Computed values

With DFT-PBEsol, we obtain for ReNi5 (space group No. 65) (remark: without LO-TO splitting) a top optical phonon of 283 cm-1.
Calculations on MgTiPt2 (space group P4/mmm) with DFT-PBEsol yield a volume of 15 Å³/atom.
With DFT-r2SCAN, we obtain for La2TaNbS8 (space group C2) a mean electron mass of 0.57 m_e.
Calculations on Sc2Ni2Ge (space group No. 71) ((010) biaxial strain, ε = +3%) with DFT-HSE06 yield a volume of 16 Å³/atom.
Calculations on Sc4Al2CN (space group P-3m1) with mBEEF yield an energy of formation of -0.9 eV/atom.
With SOGGA, we obtain for RaCaSe2 (space group No. 166) an elastic constant C13 of 32.52 GPa, an elastic constant C33 of 73.27 GPa, an elastic constant C44 of 34.65 GPa, a Poisson's ratio (Hill average) of 0.263, a longitudinal speed of sound in a polycrystal of 3.681 km/s and a transverse speed of sound in a polycrystal of 2.087 km/s.
With HSE06+D3(BJ), we obtain for NbWS3Se (space group No. 156) an elastic constant C33 of 96.24 GPa, an elastic constant C44 of 20.26 GPa and a Poisson's ratio (Hill average) of 0.231.
Experimentally, unstrained TiN (Fm-3m) has a plasma energy of 7 eV. Calculations on TiN ((111) biaxial strain, ε = -2.4%) with DFT-r2SCAN yield a density of states within about 0.2 eV of the Fermi level of 0.390 states/eV per atom, a mean Fermi velocity of 7.454 10⁵ m/s, a Drude plasma energy (mean over directions) of 8.062 eV, a Drude plasma energy (in the basal plane) of 8.167 eV, a Drude plasma energy (along c) of 7.847 eV and a resistivity times mean free path, ρλ (mean over directions) of 5.913 10⁻¹⁶ Ω m².
Calculations on Ti4Cd3 (space group No. 191) (constrained to the Ti4In3 lattice) with r2SCAN+D3(BJ) yield a density of states within about 0.2 eV of the Fermi level of 0.852 states/eV per atom, a spin polarisation near the Fermi level of -6.17 % and a largest spin moment on one atom of 0.863 μB.
With DFT-HSE06, we obtain for MgLi2SiTe4 (space group I-42m) (-2% uniaxial strain along [100]) a theoretical smallest direct gap of 2.236 eV.
With DFT-PBEsol, we obtain for MgGaScSe2Te2 (space group No. 5) (remark: without LO-TO splitting) a top optical phonon of 281 cm-1.
Calculations on Cd5S4Te (space group I-4m2) with PET-OMAD-S (machine-learned potential) yield a mean lattice thermal conductivity at 300 K of 4.370 W/(m K), a lattice thermal conductivity across the c axis at 300 K of 5.183 W/(m K) and a mean lattice thermal conductivity at 300 K with a single isotope of each element of 4.472 W/(m K).
Calculations on In2Ga2As3Sb (space group No. 156) with DFT (LDA) (remark: without LO-TO splitting) yield a top optical phonon of 253 cm-1.
With DFT (LDA), we obtain for Nb3Te2 (space group No. 139) ((001) biaxial strain, ε = +2%) a density of states within about 0.2 eV of the Fermi level of 0.564 states/eV per atom.
Calculations on LiTaOsSi (space group No. 216) with WC yield an elastic constant C44 of 142.0 GPa, a Poisson's ratio (Hill average) of 0.295, a longitudinal speed of sound in a polycrystal of 5.304 km/s, a transverse speed of sound in a polycrystal of 2.858 km/s and an elastic Debye temperature of 396.5 K.
Calculations on Pt3Se4Te2 (space group No. 12) with optB88-vdW yield a volume of 24 Å³/atom.